With HSE06 + spin-orbit coupling, we obtain for the interface of CdS₁₋ₓSeₓ (x = 0.1875) with CdₓMg₁₋ₓS (x = 0.75), strained to InP (001) a conduction band lineup (Cd₀.₇₅Mg₀.₂₅S measured from CdS₀.₈₁₂₅Se₀.₁₈₇₅) of 0.330 eV, a valence band lineup (CdS₀.₈₁₂₅Se₀.₁₈₇₅ measured from Cd₀.₇₅Mg₀.₂₅S) of 0.302 eV, a computed band gap E_g of CdS₀.₈₁₂₅Se₀.₁₈₇₅ of 1.90 eV and a computed band gap E_g of Cd₀.₇₅Mg₀.₂₅S of 2.54 eV. Calculations on rhombohedral AlF₃ (101̄4) with a X₁-La₂SiO₅ (100) overlayer, lattice match 2 with r²SCAN+rVV10 with HSE06 band edges yield a valence band lineup (La₂SiO₅ measured from AlF₃) of 4.76 eV and a conduction band lineup (La₂SiO₅ measured from AlF₃) of 0.255 eV. With r²SCAN, we obtain for a film of Ta₃Hf on a-HfO₂ (remark: a learned potential made the glass; this method failed a lab check: effective work function on HfO₂) a gate electrode EWF of 3.57 eV. Calculations on a film of hexagonal MoTe₂ (0001) on orthorhombic SnS (100) with r²SCAN+rVV10 yield a work of separation per unit area of 0.383 J/m2, a shortest nearest-neighbour distance across the interface of 3.60 Å and an interface dipole potential step ΔV of 0.0282 eV.